tetragonal Mo2Ru3 in I4/mmm
functional: PBEsol
energy of formation: 0.26 eV per atom

tetragonal Zr2Co2Sn in P4/mbm, +1.5% uniaxial deformation along [001]
functional: MACE-MPA-0 (machine-learned potential)
energy relative to the unstrained cell: 1.009 meV/atom
uniaxial stress, positive in tension: 1.216 GPa

tetragonal Ti3Mo4 in I4/mmm, -0.8% equibiaxial strain in (001)
functional: HSE06
volume: 15.7 Å³ per atom

HfZrTaS6, sheet, +1.2% biaxial strain in its plane
functional: r2SCAN
density of states within about 0.2 eV of the Fermi level: 0.365 states/eV per atom
energy relative to the unstrained cell: 3.431 meV/atom
mean in-plane stress, positive in tension: 1.232 N/m

cubic HgSnBi2 in Fm-3m, at 1.5 gigapascals
functional: r2SCAN
lattice constant a: 7.654 Å
density: 10.92 g/cm³
mean distance to the nearest neighbour: 3.314 Å
shortest distance from Sn to its first shell of neighbours: 3.314 Å
longest distance from Sn to its first shell of neighbours: 3.314 Å
change in volume: -2.710 %

trigonal Ge5SnS5Te in P3m1
functional: HSE06
remark: doubtful: it includes the strain energy of another functional's geometry
energy of formation: -0.07 eV per atom

orthorhombic CoNi4 in Immm
functional: PBEsol
calculated band gap: 0.00 eV

monoclinic Cu2Sn2Te3 in P2_1/c, at 2 gigapascals
functional: PBEsol
density of states within about 0.4 eV of the Fermi level: 0.314 states/eV per atom

orthorhombic LaAuO3 in Ama2
functional: SevenNet-l3i5 (machine-learned potential)
bulk modulus: 96 GPa

monoclinic ordered Nb1.5Ta1.5HfC4 in P2/m
functional: PBEsol
density of states within about 0.4 eV of the Fermi level: 0.313 states/eV per atom

SrBa4Se4S in Immm, on the lattice of SrPb4Se4S
functional: HSE06
calculated band gap: 2.50 eV

rhombohedral VIn2AlO6 in R3
functional: PBEsol+SOC
density of states within about 0.2 eV of the Fermi level: 0.569 states/eV per atom
largest spin moment on one atom: 1.820 μB
largest orbital moment on one atom, in size: 0.053 μB